{"compound": "Ba2ZnB6O12", "space_group": "R-3", "method": "r2SCAN", "magnetic moment [μB per atom]": 0.00}
{"compound": "2H-BaCoO3", "space_group": "P63/mmc", "method": "r2SCAN", "density [g/cm³]": 6.22, "cohesive energy [eV/atom]": 5.11, "states at Fermi level [per eV per atom]": 0.495, "expt.": "density 6.1 g/cm³ (BaNiO3 type)"}
{"compound": "YPt2Sn", "space_group": "Fm-3m", "method": "r2SCAN", "volume [Å³ per atom]": 19.5}
{"compound": "La2Si2O7", "space_group": "C2/m", "method": "r2SCAN", "computed band gap [eV]": 5.09}
{"compound": "CaFe2SiN4", "space_group": "Pmn21", "method": "r2SCAN", "density [g/cm³]": 4.14, "cohesive energy [eV/atom]": 5.16}
{"compound": "ClF5", "space_group": "Pnma", "method": "r2SCAN", "volume [Å³ per atom]": 14.4}
{"compound": "Ag2SrGeS4", "space_group": "Pmn21", "method": "r2SCAN", "magnetic moment [μB per atom]": 0.00}
{"compound": "MgH2F4", "space_group": "C2/m", "method": "r²SCAN+rVV10", "magnetic moment [μB per atom]": 0.00}
{"compound": "FeOsO4", "space_group": "P21212", "method": "r²SCAN+U", "density [g/cm³]": 8.16}
{"compound": "W3MnB4", "space_group": "Pmm2", "method": "r2SCAN", "density [g/cm³]": 13.55, "energy above competing phases [meV/atom]": -2, "cohesive energy [eV/atom]": 6.89, "states at Fermi level [per eV per atom]": 0.30}
{"compound": "Cs2AlH3", "space_group": "P63mc", "method": "HSEsol", "computed band gap [eV]": 2.13}
{"compound": "matlockite PbClF", "method": "r2SCAN", "formation energy [eV per atom]": -2.04, "expt.": "formation enthalpy -534.7 kJ/mol (298 K)"}
{"compound": "CsRh2As2", "space_group": "I4/mmm", "method": "PBEsol", "magnetic moment [μB per atom]": 0.00}
{"compound": "Li4Mn2As3", "space_group": "Imm2", "method": "r2SCAN", "density [g/cm³]": 3.68, "cohesive energy [eV/atom]": 3.05, "states at Fermi level [per eV per atom]": 0.229}
{"compound": "Ta4Co5As5", "space_group": "I-4", "method": "r²SCAN with spin-orbit coupling", "valley splitting of the valence edge in r2SCAN [meV]": 1}
{"compound": "AgAuF5", "space_group": "Imma", "method": "r2SCAN", "volume [Å³ per atom]": 18.8}
{"compound": "BaCo2N2", "space_group": "I4/mcm", "method": "PBE", "density [g/cm³]": 5.61, "energy above competing phases [meV/atom]": -57, "cohesive energy [eV/atom]": 4.87, "states at Fermi level [per eV per atom]": 0.22}
{"compound": "TlYF6", "space_group": "Amm2", "method": "optB86b-vdW", "volume [Å³ per atom]": 12.1}
{"compound": "calcite-type AlBO3", "system": "gap: HSE06, wavelength: 589, thickness: 500", "method": "an independent-particle absorption spectrum (r²SCAN, shifted to HSE06's gap)", "computed height of the onset of absorption above the band gap [eV]": 0.59, "spread of the onset of absorption between polarisations [eV]": 0.11, "absorption coefficient at 589 nm [per μm]": 0.00, "limiting solar efficiency of a film 500 nm thick [%]": 0.0, "Abbe number": 92.9}
{"compound": "CoNi2Ge3", "space_group": "P63/mmc", "method": "r2SCAN", "computed band gap [eV]": 0.00}
{"compound": "AgRuF8", "space_group": "P2/m", "method": "PBE", "volume [Å³ per atom]": 16.3}
{"compound": "Zr5Sb3", "space_group": "P63/mcm", "system": "no spin", "method": "r²SCAN+rVV10", "formation energy [eV per atom]": -0.79}
{"compound": "MnAlSb2O6", "space_group": "P-1", "method": "r²SCAN+rVV10", "largest atomic moment [μB]": 3.20, "magnetisation [T]": 0.00, "lead of parallel spins over the best other order [meV per magnetic atom]": -11.4}
{"compound": "NiAs-type CoSe", "space_group": "P63/mmc", "method": "r2SCAN", "formation energy [eV per atom]": -0.22, "expt.": "formation enthalpy -14.6 kcal/mol (298 K)"}